Task: estimate the CCSD(T)//ωB97X-D3(BJ) result for the gas-phase DEA reaction SnF₃(NH₂) + e⁻ → SnF₂(NH₂)⁻ + F (remark: not checked against measurements).
Answer: thermochemical threshold Eth(0 K) 1.50 eV

Q: What does r²SCAN give for S replacing Ru at the coherent twin interface with (101̄2) twin plane in hexagonal Ru (elemental ruthenium) (P6₃/mmc)?
A: The Bader charge of S on the tighter site in the fault plane is -0.60 e, the S nearest-neighbor distance, tighter site in the fault plane is 2.384 Å, the Bader charge of S far from the fault is -0.55 e, the shortest bond length of S in the bulk-like region away from the fault is 2.324 Å and the relaxation volume far from the fault is 1.6 Å3.

Task: estimate the RPBE result for a single Mo adatom on Ta(110) with W in a quarter of its top layer (remark: the same calculation in r2SCAN+rVV10 missed its lab check on metal adatoms; the added element's arrangement is assumed).
Answer: adatom binding energy relative to the free atom (negative = bound) -5.019 eV

Q: What does r²SCAN+rVV10 with PBEsol's Born charges and ε∞ give for perovskite (SrTiO₃)_4 containing 1 substitutional Zr at Ti positions (coherent epitaxial (001) film on SrMoO₃, P1 symmetry, pseudocubic a ≤ b, single-domain state at 0 K and constant strain) (remark: this method missed its lab check; for one orientation of the dopants; the cell is polar, so this may be a frozen ferroelectric's response; omits the quantum motion that keeps real SrTiO3 non-polar)?
A: The average static permittivity ⟨εs⟩ is 71.1, the static εr perpendicular to the film surface is 49.2, the zero-frequency relative permittivity along a is 79.7, the static κ along the b axis is 84.4 and the static k value in the c direction is 49.2.

Task: estimate the LDA on r²SCAN geometries result for slip by 1/2[1-10] on (111) in GaAs (F-43m) (in the shuffle set, with 2×10²⁰ free electrons per cm³) (remark: not checked against measurements).
Answer: γus (normal and lateral relaxation) 1033 mJ/m²

Task: estimate the r²SCAN with semicore states result for the 99 O atoms in amorphous multicomponent oxide with In, Ga and Zn cations in a mole ratio of 2:1:1 (defect-free, melt-quenched sample 4) (remark: such values missed their lab check; a learned potential made the glass).
Answer: ¹⁷O C_Q magnitude averaged over all sites 3.39 MHz, site-averaged magnitude of the ¹⁷O NMR quadrupolar coupling C_Q (40 sites with 3 metal atoms in the first coordination shell) 4.71 MHz and site-averaged magnitude of the ¹⁷O NMR quadrupolar coupling C_Q (57 sites with 4 metal atoms in the first coordination shell) 2.50 MHz

Task: estimate the PBEsol on r²SCAN geometries result for substitutional As on the O site at the (112̄0) prismatic stacking fault in hexagonal ZnO (zinc monoxide) (P6₃mc) (displacement vector 1/2[11̄01], charge state -1) (remark: not checked against measurements).
Answer: E_seg at the site nearest the fault plane, negative for binding -0.437 eV

Q: What does DD-RSH-CAM give for Hf on Ta's site in B-Ta2O5 (C2/c) (remark: this method missed its lab check on levels)?
A: The spectral width of the emission at room temperature (e⁻ capture, initial q = 0) is 0.80 eV.